First-principles data

LDA+SOC gives CaRhGeSi2 (space group I4mm) a mean atomic volume of 17.3 A^3/atom.

PET-OMat-S (machine-learned potential) gives RbKS (space group F-43m) a longitudinal acoustic velocity (polycrystalline average) of 3.405 km/s, a transverse sound velocity v_t of the polycrystalline aggregate of 1.793 km/s and a Debye temperature Θ_D from the average sound velocity of 178.3 K.

MS1 predicts that Pd3Au (space group I4/mmm) has a DOS within ~0.2 eV of E_F of 1.426 states/eV per atom and a ⟨v_F⟩ of 2.634 10⁵ m/s.

BEEF-vdW predicts that Rh3PtAl4 (space group P4/mmm) has a mean atomic volume of 13.9 A^3/atom.

r2SCAN gives Cd3HgZn2Te6 (space group Cm) (+3% equibiaxial strain in (100)) a total energy per atom referenced to zero strain of 8.074 meV per atom and a half-trace of the in-plane stress tensor (compression negative) of 1.274 GPa.

PBEsol+DMFT gives WTi2Si6 (space group C222) (on the lattice of WMo2Si6) a largest lasting magnetic moment of any d shell in the paramagnetic regime of 0.069 Bohr magnetons, a maximum instantaneous local moment of a d shell of 1.641 Bohr magnetons and a mass enhancement m*/m of 1.069.

r2SCAN+SOC predicts that Al3B3As4Sb2 (space group P3m1) (-0.75% equibiaxial strain in (0001)) has a total energy per atom referenced to zero strain of 1.289 meV per atom and a half-trace of the in-plane stress tensor (compression negative) of -1.399 GPa.

r2SCAN+D3(BJ)-ATM gives sodium niobium oxide (space group R3m) an ε_∞ (isotropic average) of 4.763, a direction-averaged n(0) of 2.182 and an optical birefringence (extraordinary minus ordinary) of -0.089.

LDA gives AgSn2 (space group I4/mcm) a DOS within ~0.2 eV of E_F of 0.385 states/eV per atom.

LDA predicts that NaLi2Sb (space group Amm2) has a m_e* of 0.15 mₑ.

PBEsol gives ZrNi6Al (space group P4/mmm) (-3% equibiaxial strain in (110)) a lowest optical phonon frequency at Γ (imaginary shown as negative) of 141.8 cm^-1.

HSE06 gives Zr6MnIn2 (space group P-62m) a theoretical band gap of 0.00 eV.